Calculated properties

In4AsN3 (P-43m) / GGA-PBE / formation enthalpy: 0.2 eV/atom
TiSSe (P3m1) / SevenNet-0 (machine-learned potential) (remark: doubtful: it includes the strain energy of another functional's geometry) / formation enthalpy: -1.2 eV/atom
VFe2Al (Fm-3m) / GGA-PBEsol / formation enthalpy: -0.5 eV/atom
Ca12Bi2PSb3O3 (Fmm2) / SevenNet-0+D3(BJ) (machine-learned potential) / formation enthalpy: -1.7 eV/atom
Na6ZnSe2S2 (Cmc21) / GGA-PBEsol / formation enthalpy: -1.0 eV/atom
Al5PAs4 (I-4m2) / GGA-PBEsol / formation enthalpy: -0.5 eV/atom
MgTiSnO5 (Cmc21) / SevenNet-l3i5 (machine-learned potential) / formation enthalpy: -2.4 eV/atom
rock-salt hafnium carbide (Fm-3m) / r²SCAN (remark: doubtful: it includes the strain energy of another functional's geometry) / formation enthalpy: -1.2 eV/atom; vs expt.: formation enthalpy -230.1 kJ/mol, or -1.192 eV/atom (298 K)
spinel magnesium indium oxide (Fd-3m) / SevenNet-l3i5 (machine-learned potential) / formation enthalpy: -1.9 eV/atom
Cs2AgInCl2F4 (I4/mmm) / r²SCAN+D3(BJ) (remark: doubtful: it includes the strain energy of another functional's geometry) / formation enthalpy: -2.3 eV/atom
Ba2SrCdGe4Si (Cm) / BLYP (remark: doubtful: it includes the strain energy of another functional's geometry) / formation enthalpy: -0.3 eV/atom
orthorhombic molybdenum monoboride / LDA / formation enthalpy: -0.6 eV/atom; vs expt.: MoB (phase not stated): formation enthalpy -21 kcal/mol (298 K)
Sn2PbGeSi4O16 (Cm) / MACE-MPA-0 (machine-learned potential) / formation enthalpy: -2.0 eV/atom
HfTi2VO8 (P-1) / PW91 (remark: doubtful: it includes the strain energy of another functional's geometry) / formation enthalpy: -3.0 eV/atom
CoNiRuSi6 (Imm2) / PET-OMat-S (machine-learned potential) / formation enthalpy: -0.4 eV/atom
RuPd2NiSi8 (Cm) / MACE-MPA-0 (machine-learned potential) / formation enthalpy: -0.3 eV/atom
Sc3In2AlN6 (C2/m) / SevenNet-0+D3(BJ) (machine-learned potential) / formation enthalpy: -1.2 eV/atom
PdSe (P63/mmc) / GGA-PBEsol (remark: doubtful: it includes the strain energy of another functional's geometry) / formation enthalpy: -0.3 eV/atom
GeSb2SeTe3 (R3m) / LDA / formation enthalpy: -0.2 eV/atom
PdNiGe2 (P21/m) / PET-OMat-S (machine-learned potential) / formation enthalpy: -0.4 eV/atom
ScGe2SbS5 (P3m1), sheet, 1 layer / optB88-vdW (remark: doubtful: it includes the strain energy of another functional's geometry) / formation enthalpy: -0.9 eV/atom
MgCdS2 (P4/mmm) / GGA-PBE (remark: doubtful: it includes the strain energy of another functional's geometry) / formation enthalpy: -1.0 eV/atom
MoRu3Si4 (P-6m2) / PET-OMat-S (machine-learned potential) / formation enthalpy: -0.4 eV/atom
MoW2C3 (R32) / PET-MAD-S 1.6 (machine-learned potential) / formation enthalpy: -0.2 eV/atom
HfSnSi2O8 (P1) / GGA-PBE / formation enthalpy: -2.5 eV/atom
In4Ga4As7P (Pm) / LDA (remark: doubtful: it includes the strain energy of another functional's geometry) / formation enthalpy: -0.3 eV/atom
SnSiO4 (P21) / PW91 (remark: doubtful: it includes the strain energy of another functional's geometry) / formation enthalpy: -2.0 eV/atom
InGaN2 (R-3m) / GGA-PBE / formation enthalpy: 0.2 eV/atom
TaNbP2 (Pc) / r²SCAN / formation enthalpy: -1.1 eV/atom
Ag3TaS2Te2 (Cmm2) / PET-OMat-S (machine-learned potential) / formation enthalpy: -0.4 eV/atom
Y4CaCdSe8 (F-43m) / r²SCAN+rVV10 (remark: doubtful: it includes the strain energy of another functional's geometry) / formation enthalpy: -2.0 eV/atom
Fe2GaN (P21) / PET-OMat-S (machine-learned potential) / formation enthalpy: 0.1 eV/atom